Simulation summary

r²SCAN on r²SCAN+rVV10 geometries predicts that an O atom (in C2H5O; bonded to C, and to Si of the surface) of reacted Si(OEt)4 (split into C6H15O3Si (on O) and C2H5O (on Si)) on dehydrated a-SiO2 (strained, exposed Si sites, 1.4 free OH nm⁻²) (adsorbed at a surface density of 0.69 × 10¹⁴ per cm²) (remark: one small patch, and a learned potential made the glass; the surface is metastable, as it has a lower form; other products may be lower) has a net Bader charge of the oxygen atom in the ground state of -1.40 e, an O Bader charge (core-hole state, incl. hole charge) of -0.80 e and an increase in the adsorbate's Bader electron population with the core hole (an overestimate of the charge transfer) of 0.15.